First-principles data

CsLuC$_2$O$_6$ (No. 15), at 5 gigapascals | PBE+D3(BJ) | mean atomic volume 13 Å^3/atom